Computed values

At the HSE06 level, a missing Ga atom in gallium nitride (total spin moment of 3 μB in the 0 charge state and 2 μB in the -1 charge state) (remark: the spin is unsure; the carrier changes its orbital on the way; from an extrapolated curve; such barriers missed their lab check, and real ones can be far lower) shows a classical electron capture barrier at charge 0 from the configuration coordinate diagram of 0.58 eV and a hole capture barrier E_b (classical, CCD, initial charge state q = -1) of 0.62 eV. According to HSE06, Te on O's site in monoclinic HfO2 (P21/c) (on the O site with 4 Hf neighbours at a mean 2.20 Å, net spin 0 μB at charge +6 and 1 μB at charge +5) (remark: it has rearranged away from the named sites; one charge is never the lowest (negative U); an unsure charge correction; one vibration describes it poorly; the host also self-traps holes; such barriers missed their lab check, and real ones can be far lower) has a hole capture barrier E_b (classical, CCD, initial charge state q = +5) of 0.12 eV and a Marcus barrier for hole capture in charge state +5 of 0.08 eV.